At the r2SCAN+rVV10 level, a-Si-Zr-O-N (cation ratio Si:Zr = 84:16, N/(N+O) = 0.79) (remark: a learned potential made the glass) shows a mean Born charge (N) of -2.52 e, a mean Born charge (O) of -2.16 e, a mean Born charge (Si) of 3.32 e and a mean Born charge (Zr) of 4.48 e.

According to r2SCAN+rVV10, a-AlSrHfO<sub>x</sub> (Al:Sr:Hf = 59:29:12) (remark: a learned potential made the glass) has a mean Born charge (Al) of 2.62 e, a mean Born charge (Hf) of 4.32 e, a mean Born charge (O) of -1.97 e and a mean Born charge (Sr) of 2.46 e.

At the r2SCAN+rVV10 level, a-InGeSnO<sub>x</sub> (In:Ge:Sn = 64:30:6) (remark: a learned potential made the glass) shows a mean Born charge (Ge) of 3.49 e, a mean Born charge (In) of 3.29 e, a mean Born charge (O) of -2.02 e and a mean Born charge (Sn) of 3.95 e.

According to r2SCAN+rVV10, a-Si-Al-O-N (cation ratio Si:Al = 73:27, N/(N+O) = 0.58) (remark: a learned potential made the glass) has a mean Born charge (Al) of 2.79 e, a mean Born charge (N) of -2.29 e, a mean Born charge (O) of -1.95 e and a mean Born charge (Si) of 3.22 e.

At the r2SCAN+rVV10 level, a-Si-Mg-O-N (cation ratio Si:Mg = 72:28, N/(N+O) = 0.4) (remark: a learned potential made the glass) shows a mean Born charge (Mg) of 2.08 e, a mean Born charge (N) of -2.18 e, a mean Born charge (O) of -1.86 e and a mean Born charge (Si) of 3.16 e.

According to r2SCAN+rVV10, a-In-Zn-O (cation ratio In:Zn = 57:43) (remark: a learned potential made the glass) has a mean Born charge (In) of 3.19 e, a mean Born charge (O) of -2.12 e and a mean Born charge (Zn) of 2.12 e.

At the r2SCAN+rVV10 level, a-InGaO (atomic ratio In:Ga:O = 20:20:60) (remark: a learned potential made the glass) shows a mean Born charge (Ga) of 2.93 e, a mean Born charge (In) of 3.25 e and a mean Born charge (O) of -2.06 e.

At the r2SCAN+rVV10 level, amorphous Zn67Sn33 oxide (remark: a learned potential made the glass) shows a mean Born charge (O) of -2.07 e, a mean Born charge (Sn) of 3.96 e and a mean Born charge (Zn) of 2.16 e.

At the r2SCAN+rVV10 level, a-GeSe (atomic ratio Ge:Se = 40:60) (remark: a learned potential made the glass) shows a mean Born charge (Ge) of 2.32 e and a mean Born charge (Se) of -1.54 e.

According to r2SCAN+rVV10, a-Si-Mg-Ca-O-N (cation ratio Si:Mg:Ca = 64:27:9, N/(N+O) = 0.23) (remark: a learned potential made the glass) has a mean Born charge (Ca) of 2.41 e, a mean Born charge (Mg) of 2.06 e, a mean Born charge (N) of -2.10 e, a mean Born charge (O) of -1.81 e and a mean Born charge (Si) of 3.10 e.

At the r2SCAN+rVV10 level, a-Ge–S (26 at.% Ge and 74 at.% S) (remark: a learned potential made the glass) shows a mean Born charge (Ge) of 2.42 e and a mean Born charge (S) of -0.85 e.

According to r2SCAN+rVV10, a-Zn-Sn-In-O (cation ratio Zn:Sn:In = 64:31:5) (remark: a learned potential made the glass) has a mean Born charge (In) of 3.22 e, a mean Born charge (O) of -2.07 e, a mean Born charge (Sn) of 3.95 e and a mean Born charge (Zn) of 2.16 e.

According to r2SCAN+rVV10, a-SnGaO<sub>x</sub> (Sn:Ga = 72:28) (remark: a learned potential made the glass) has a mean Born charge (Ga) of 3.11 e, a mean Born charge (O) of -2.06 e and a mean Born charge (Sn) of 4.11 e.

At the r2SCAN+rVV10 level, a-AlZrLuO<sub>x</sub> (Al:Zr:Lu = 60:29:11) (remark: a learned potential made the glass) shows a mean Born charge (Al) of 2.90 e, a mean Born charge (Lu) of 3.65 e, a mean Born charge (O) of -2.13 e and a mean Born charge (Zr) of 4.74 e.

At the r2SCAN+rVV10 level, amorphous Si54B40Li6 oxide (remark: a learned potential made the glass) shows a mean Born charge (B) of 2.26 e, a mean Born charge (Li) of 1.07 e, a mean Born charge (O) of -1.59 e and a mean Born charge (Si) of 3.24 e.

At the r2SCAN+rVV10 level, amorphous silicon aluminum oxide (Al/(Si+Al) = 0.05) (remark: a learned potential made the glass; the cells have voids) shows a mean Born charge (Al) of 2.61 e, a mean Born charge (O) of -1.60 e and a mean Born charge (Si) of 3.20 e.